orthorhombic germanium diselenide (Fdd2, #43), (311) facet by r2SCAN+rVV10 → specific surface energy 0.4 J/m²
cubic Co16Si15Bi (Fm-3m, #225), (110) facet by r²SCAN → specific surface energy 0.8 J/m²